Crystal	Symmetry	Case	Theory	Remark	Result
InGaZnO4	P2/m	Sn on Ga's site next to a vacancy of Zn, an ordered alloy	r2SCAN	the host may rearrange around Sn_Ga–v_Zn(+2); a lower state of Sn_Ga–v_Zn(+2) may be missing; the host may rearrange around v_Zn(+1); a lower state of v_Zn(+1) may be missing	binding energy (> 0 is attractive) for (Sn_Ga-v_Zn)^{••} formed from Sn_Ga^{•} + v_Zn^{•} 0.25 eV
m-zirconia	-	substitutional Ti impurity at the Zr site adjacent to an O self-interstitial	HSE06	the host may rearrange around Ti_Zr(+2)	binding energy (> 0 is attractive) for Fermi level at the host's own trapped hole's level 0.13 eV
4H-SiC	P63mc	As on Si's site next to Si on C's site	HSE06	As_Si–Si_C can rearrange into a lower defect	binding energy (> 0 is attractive) for (As_Si-Si_C)′ formed from As_Si^{•} + Si_C^{×} + 2 e⁻ 0.69 eV
monoclinic hafnium oxide	-	substitutional Zr impurity at the Hf site adjacent to the F interstitial	HSE06	the host may rearrange around Zr_Hf–F_i(0); Zr_Hf–F_i can rearrange into a lower defect; the host may rearrange around F_i(0); F_i can rearrange into a lower defect	binding energy (> 0 is attractive) for (Zr_Hf-F_i)^{×} formed from Zr_Hf^{×} + F_i^{×} 0.05 eV
wurtzite gallium nitride	-	missing Ga atom adjacent to the H interstitial	HSE06	-	binding energy (> 0 is attractive) for Fermi level at the valence band maximum 1.90 eV; binding energy (> 0 is attractive) for Fermi level in the middle of the gap 3.67 eV; binding energy (> 0 is attractive) for Fermi level at the conduction band minimum 3.65 eV; binding energy (> 0 is attractive) for neutral pair from neutral constituents 5.15 eV
alpha-quartz silica	#154	substitutional C impurity at the O site adjacent to a substitutional F impurity at the O site	HSE06	the host may rearrange around C_O–F_O(+3); C_O–F_O(+3) may not be converged	binding energy (> 0 is attractive) for (C_O-F_O)^{•••} formed from C_O^{••} + F_O^{•} -1.23 eV
beta-gallium oxide	-	substitutional C impurity at the O site adjacent to a Ga self-interstitial	HSE06	-	binding energy (> 0 is attractive) for Fermi level in the middle of the gap -0.22 eV; binding energy (> 0 is attractive) for Fermi level at the conduction band minimum 2.84 eV; binding energy (> 0 is attractive) for neutral pair from neutral constituents 3.56 eV
β-silicon nitride	-	substitutional P impurity at the Si site adjacent to a substitutional P impurity at the Si site	r2SCAN	P_Si–P_Si(-6) may not be converged; some electrons of P_Si–P_Si(-6) may be the host's own; some electrons of P_Si(-3) may be the host's own	binding energy (> 0 is attractive) for (P_Si-P_Si)′′′′′′ formed from P_Si′′′ + P_Si′′′ -1.78 eV
HfZrO4 (HZO)	#7	substitutional Al impurity at the Zr site adjacent to a substitutional Ta impurity at the Hf site, ordered arrangement of the alloy atoms	r2SCAN	the host may rearrange around Al_Zr–Ta_Hf(+2); the host may rearrange around Al_Zr(+1)	binding energy (> 0 is attractive) for (Al_Zr-Ta_Hf)^{••} formed from Al_Zr^{•} + Ta_Hf^{•} 0.15 eV
wurtzite AlN	P63mc	B on Al's site next to Li on Al's site	HSE06	the host may rearrange around B_Al–Li_Al(+2)	binding energy (> 0 is attractive) for (B_Al-Li_Al)^{••} formed from B_Al^{•} + Li_Al^{•} 0.50 eV
A-type lanthanum oxide	-	substitutional Si impurity at the La site adjacent to a missing La atom	PBE0	Si_La–v_La can rearrange into a lower defect	binding energy (> 0 is attractive) for (Si_La-v_La)′′ formed from Si_La^{•} + v_La′′′ 0.73 eV
zinc-blende cadmium telluride	-	substitutional Cl impurity at the Te site adjacent to a substitutional P impurity at the Te site	HSE06	the host may rearrange around Cl_Te–P_Te(+2); the host may rearrange around P_Te(+1)	binding energy (> 0 is attractive) for (Cl_Te-P_Te)^{••} formed from Cl_Te^{•} + P_Te^{•} 0.15 eV
alpha-quartz germanium dioxide	#152	missing O atom adjacent to the H interstitial	r2SCAN	v_O–H_i(+3) may not be converged	binding energy (> 0 is attractive) for (v_O-H_i)^{•••} formed from v_O^{••} + H_i^{•} -0.75 eV
zinc-blende InP	F-43m	O on P's site next to Zn on In's site	HSE06	-	binding energy (> 0 is attractive) for Fermi level at the valence band maximum 0.77 eV; binding energy (> 0 is attractive) for Fermi level in the middle of the gap 0.77 eV; binding energy (> 0 is attractive) for Fermi level at the conduction band minimum 0.56 eV; binding energy (> 0 is attractive) for neutral pair from neutral constituents 1.91 eV
bixbyite In2O3	Ia-3	F on O's site next to Mg on In's site	HSE06	-	binding energy (> 0 is attractive) for Fermi level in the middle of the gap 0.68 eV; binding energy (> 0 is attractive) for Fermi level at the conduction band minimum 0.68 eV; binding energy (> 0 is attractive) for neutral pair from neutral constituents 2.52 eV
c-boron nitride	-	substitutional O impurity at the N site adjacent to a substitutional S impurity at the N site	HSE06	-	binding energy (> 0 is attractive) for Fermi level at the valence band maximum -0.77 eV; binding energy (> 0 is attractive) for Fermi level in the middle of the gap -0.77 eV; binding energy (> 0 is attractive) for Fermi level at the conduction band minimum 1.40 eV; binding energy (> 0 is attractive) for neutral pair from neutral constituents 1.80 eV
alpha-alumina	#167	substitutional N impurity at the O site adjacent to a missing Al atom	HSE06	N_O–v_Al can rearrange into a lower defect; the host may rearrange around v_Al(+1); v_Al can rearrange into a lower defect	binding energy (> 0 is attractive) for (N_O-v_Al)^{••••} formed from N_O^{•••} + v_Al^{•} 5.85 eV